r²SCAN with HSE06 band edges gives H at an interstitial site in α-tellurium dioxide (space group P4₁2₁2) (in the growth regime where the defect forms most readily) (remark: further charges may be stable) a formation energy with Fermi level at valence band top (charge +1) of -1.47 eV and a formation energy with Fermi level at valence band top (charge -1) of 4.61 eV.
r²SCAN with HSE06 band edges predicts that a Zr antisite on the Ba site in cubic BZO (space group Pm-3m) (in the growth regime where the defect forms most readily) (remark: further charges may be stable) has a formation energy with Fermi level in mid gap of -0.70 eV.